According to PBE+D3(BJ), a neutral vacancy on the selenium sublattice (V_Se) (site 2 of 3) in Ga2 In2 Se3 Te1 (space group P3m1) (32-atom cell) has a calculated HOMO-LUMO gap of 0.182 eV.

At the hybrid DFT (HSE06) level, rhombohedral graphite (carbon) (space group R3̄m) shows a calculated HOMO-LUMO gap of 0.070 eV.

At the DFT-PBE level, a neutral aluminum antisite on the gallium site (Al_Ga) in Al1 Ga1 N1 P1 (space group P3m1) (36-atom cell) shows a calculated HOMO-LUMO gap of 0.000 eV and a calculated largest E_g near the Fermi energy of 0.248 eV.

According to r2SCAN+D4, substitutional carbon on the nitrogen site (C_N) (site 3 of 3) in Al2 Ga3 In1 N6 (space group P4̄m2) (16.7% C) has a calculated HOMO-LUMO gap of 0.000 eV.

According to DFT-PBE, Cd3 Se2 Te2 Zn1 (space group P3m1) has a calculated HOMO-LUMO gap of 0.042 eV.

At the DFT-PBEsol level, Ge14 In1 Si3 (space group P3) (far pair) shows a calculated HOMO-LUMO gap of 0.000 eV.

According to r2SCANh, substitutional nitrogen on the oxygen site (N_O) (site 1 of 4) in Cd1 O4 Sn1 Zn1 (space group Pmc2₁) (12.5% N) (remark: doubtful: the moment doesn't fit the electron count, so bands are partly filled on this k-mesh) has a calculated HOMO-LUMO gap of 0.000 eV, a total spin magnetic moment of the cell of 1.167 Bohr magnetons and a maximum local spin moment of 0.780 Bohr magnetons.

According to hybrid DFT (HSE06), B20 CoGe (space group P213) (remark: doubtful: the step to a band edge, which was taken from another method's bands, may not hold here) has a calculated HOMO-LUMO gap of 0.000 eV.

At the PBEsol+D3(BJ) level, a neutral lithium self-interstitial (Liᵢ) in hexagonal lithium peroxide (32-atom cell) shows a calculated HOMO-LUMO gap of 1.034 eV.

At the PBE0 level, a neutral S-on-Cl antisite in demicheleite-(Cl) (BiSCl) (space group Pnma) (24-atom cell) shows a calculated HOMO-LUMO gap of 1.823 eV, a total spin magnetic moment of the cell of 1 Bohr magnetons and a maximum local spin moment of 0.502 Bohr magnetons.

According to DFT-PBEsol, substitutional silicon on the antimony site (Si_Sb) in As2 In3 Sb1 (space group P3m1) (1 in 4) has a calculated HOMO-LUMO gap of 0.000 eV.

At the rVV10 level, substitutional gallium on the germanium site (Ga_Ge) in Ge1 Sb2 Se4 (space group R3m) (1 in 4) shows a calculated HOMO-LUMO gap of 0.000 eV.

At the DFT-PBE level, substitutional bismuth on the titanium site (Bi_Ti) in a sheet of Hf1 Se6 Ti1 Zr1 (1 in 4) shows a calculated HOMO-LUMO gap of 0.000 eV.

At the PBE+D3(BJ) level, a neutral Se vacancy (site 1 of 3) in Mo2Se3Te (space group P3m1) (24-atom cell) shows a calculated HOMO-LUMO gap of 0.110 eV.

At the DFT (r2SCAN) level, substitutional gallium on the tin site (Ga_Sn) in As1 K1 Sn1 (space group P6₃mc) (1 in 8) shows a calculated HOMO-LUMO gap of 0.000 eV.

At the DFT (r2SCAN) level, substitutional gallium on the zinc site (Ga_Zn) in Cd3 O4 Zn1 (space group P4̄3m) (1 in 4) shows a calculated HOMO-LUMO gap of 0.000 eV.

At the DFT-PBE level, substitutional gallium on the zinc site (Ga_Zn) in B1 zinc(II) oxide (1 in 16) shows a calculated HOMO-LUMO gap of 0.000 eV.

At the revTPSS level, As substituting for Te (6-fold site) in a sheet of Sc2Te3 (8.33% As) (remark: doubtful: the moment doesn't fit the electron count, so bands are partly filled on this k-mesh) shows a calculated HOMO-LUMO gap of 0.000 eV.

At the DFT-PBEsol level, substitutional bismuth on the germanium site (Bi_Ge) in germanium(IV) nitride (Ge₃N₄) (space group I4̄3d) (16.7% Bi) shows a calculated HOMO-LUMO gap of 0.000 eV.

According to DFT (LDA), a neutral vacancy on the aluminum sublattice (V_Al) (site 3 of 4) in a sheet of Al8 S3 Se1 Te4 (32-atom cell) has a calculated HOMO-LUMO gap of 0.000 eV.

According to DFT-PBEsol, a neutral Ba vacancy in rock-salt BaS (space group Fm-3m) (32-atom cell) has a calculated HOMO-LUMO gap of 0.000 eV.

According to DFT-PBE, a neutral vacancy on the tungsten sublattice (V_W) in Mo1 S4 W1 (space group R3m) (24-atom cell) has a calculated HOMO-LUMO gap of 0.021 eV.

According to DFT-PBE, substitutional indium on the molybdenum site (In_Mo) in Mo1 S1 Te3 W1 (space group P3m1) (1 in 4) (remark: doubtful: the moment doesn't fit the electron count, so bands are partly filled on this k-mesh) has a calculated HOMO-LUMO gap of 0.000 eV.

At the DFT-PBE level, Al2 Ga1 In1 Sb4 (space group P3m1) shows a calculated HOMO-LUMO gap of 0.000 eV.